DFT results

LiNdPb6 in P4/mmm; r2SCAN; cell volume per atom 29 Å³/atom
CaNb$_{2}$B$_{6}$ in P6/mmm; PBE; ρ 5.45 g/cm3; crystal binding energy relative to isolated atoms 6.51 eV atom⁻¹; D(E$_{F}$) 0.15 per eV per atom
Rb$_{4}$Fe$_{3}$Cl$_{12}$ in I4/mmm; HSE06; highest magnetic moment on any atom 4.03 Bohr magnetons; μ$_{0M}$ 0.00 T
K$_{2}$AgCl$_{3}$F$_{2}$ in P4/mmm; r2SCAN; ρ 3.14 g/cm3; energy relative to the most stable decomposition products 65 meV atom⁻¹; crystal binding energy relative to isolated atoms 2.93 eV atom⁻¹
Cs$_{2}$NiO$_{3}$ in C2/m; r2SCAN; ρ 4.20 g/cm3; crystal binding energy relative to isolated atoms 3.59 eV atom⁻¹
Cu$_{3}$Mg$_{2}$V$_{2}$O$_{10}$ in P$\bar{3}$m1; r2SCAN; net magnetic moment μ 0.0 μ_B/atom
N2S3Cl2 in P21; r²SCAN+D4; calculated minimum direct band gap 1.88 eV
LaZnSbO in P4/nmm; PBE; ΔE$_{f}$ -1.7 eV atom⁻¹
NbV$_{2}$ in Fd$\bar{3}$m; r2SCAN; cell volume per atom 15 Å³/atom
Zr$_{2}$NBr$_{2}$ in P$\bar{3}$m1; r²SCAN+rVV10; net magnetic moment μ 0.0 μ_B/atom
Mn2Pt3In2 in Cmm2; r2SCAN; cell volume per atom 18 Å³/atom
WMoCl6 in P2/c; r²SCAN+U+rVV10; cell volume per atom 24 Å³/atom
NaMgAlO$_{3}$ in C2/m; HSE06; net magnetic moment μ 0.0 μ_B/atom
NiFeF5 in P-1; r2SCAN; highest magnetic moment on any atom 3.91 Bohr magnetons; μ$_{0M}$ 0.44 T; energy by which FM order is favored over the best competing order -82 meV per magnetic atom
Lu2CI2 in R-3m; r²SCAN+rVV10; interlayer slip barrier per unit area 1.08 meV/Å^2; sliding energy barrier (higher value if there are two interlayer gaps) 1.08 meV/Å^2
CrMnRuIn in F$\bar{4}$3m; r2SCAN; ρ 8.57 g/cm3; energy relative to the most stable decomposition products 87 meV atom⁻¹; crystal binding energy relative to isolated atoms 3.92 eV atom⁻¹; D(E$_{F}$) 0.42 per eV per atom
KCo$_{2}$ScSe$_{4}$ in P$\bar{3}$m1; r²SCAN+rVV10; ΔE$_{f}$ -1.0 eV atom⁻¹
germanium in P4$_{3}$2$_{1}$2; PBE; ρ 5.61 g/cm3; energy relative to the most stable decomposition products 143 meV atom⁻¹; crystal binding energy relative to isolated atoms 3.59 eV atom⁻¹; vs observed: density 5880 kg/m³ (γ, tP12, metastable, decompressed from high pressure); Ge (diamond, Fd-3m): cohesive energy 3.85 eV per atom (0 K)
CaFe$_{2}$SnO$_{6}$ in C2/c; r2SCAN; cell volume per atom 13 Å³/atom
Bi$_{3}$O$_{3}$SF in I4mm; r²SCAN+rVV10; ρ 8.87 g/cm3; crystal binding energy relative to isolated atoms 3.89 eV atom⁻¹
monoclinic NaMoS2 in C2/c; r2SCAN; cell volume per atom 19 Å³/atom
TlBeF$_{3}$ in Pm$\bar{3}$m; PBE; ρ 7.53 g/cm3; energy relative to the most stable decomposition products 496 meV atom⁻¹; crystal binding energy relative to isolated atoms 4.04 eV atom⁻¹
YbCuAs in P6$_{3}$/mmc; r2SCAN; ρ 9.06 g/cm3; energy relative to the most stable decomposition products -17 meV atom⁻¹; crystal binding energy relative to isolated atoms 3.89 eV atom⁻¹; D(E$_{F}$) 0.29 per eV per atom
ordered Na$_{0.5}$Li$_{0.5}$MnO$_{2}$ in C2/m; r²SCAN+rVV10; ΔE$_{f}$ -2.2 eV atom⁻¹